{"formula": "Hf2S3Se", "sg": "Pm, no. 6", "xc": "optB88-vdW", "remark": "doubtful: it includes the strain energy of another functional's geometry", "formation energy [eV/atom]": -1.69}
{"formula": "PbZnCu2Se4", "sg": "I-42m, no. 121", "xc": "r2SCAN+rVV10", "remark": "doubtful: it includes the strain energy of another functional's geometry", "formation energy [eV/atom]": -0.39}
{"formula": "HgMg2I4", "sg": "R-3m, no. 166", "xc": "vdW-DF2", "formation energy [eV/atom]": -1.18}
{"formula": "AuCs2Br", "sg": "Cmcm, no. 63", "xc": "HSE", "formation energy [eV/atom]": -1.11}
{"formula": "PtLiH", "sg": "P4/mmm, no. 123", "xc": "RPA@r2SCAN", "formation energy [eV/atom]": -0.34}
{"formula": "Zn2GeSiBiSb3", "sg": "P1, no. 1", "xc": "r2SCAN+SOC", "remark": "doubtful: it includes the strain energy of another functional's geometry", "formation energy [eV/atom]": 0.02}
{"formula": "Zn2MgSSe2", "sg": "P3m1, no. 156", "xc": "PET-OMat-S (machine-learned potential)", "formation energy [eV/atom]": -0.71}
{"formula": "WTi2S2Se4", "sg": "Cm", "xc": "GGA-PBEsol", "remark": "doubtful: it includes the strain energy of another functional's geometry", "formation energy [eV/atom]": -0.93}
{"formula": "RhTi3", "sg": "Pm-3m, no. 221", "xc": "RPA@r2SCAN", "formation energy [eV/atom]": -0.24}
{"formula": "GeSb2Se2Te2", "sg": "R-3m, no. 166", "xc": "r2SCAN+SOC", "formation energy [eV/atom]": 0.01}
{"formula": "Sr2GeO4", "sg": "P2_1/m, no. 11", "xc": "AM05", "formation energy [eV/atom]": -2.48}
{"formula": "Ni6Co2FeMn", "sg": "Pm, no. 6", "xc": "GGA-PBEsol", "formation energy [eV/atom]": 0.03}
{"formula": "BiCa4Te2Br", "sg": "I4/mmm, no. 139", "xc": "GAM", "formation energy [eV/atom]": -1.09}
{"formula": "H4NI", "sg": "P4/nmm", "xc": "LDA", "formation energy [eV/atom]": -0.85, "experimental value": "H4NI (Fm-3m): formation enthalpy = -201.4 kJ/mol (298 K)"}
{"formula": "AlRuIrTa", "sg": "R3m, no. 160", "xc": "MACE-MPA-0 (machine-learned potential)", "formation energy [eV/atom]": -0.70}
{"formula": "Al4Ga3P6Sb", "sg": "R3m, no. 160", "xc": "GGA-PBEsol", "formation energy [eV/atom]": -0.42}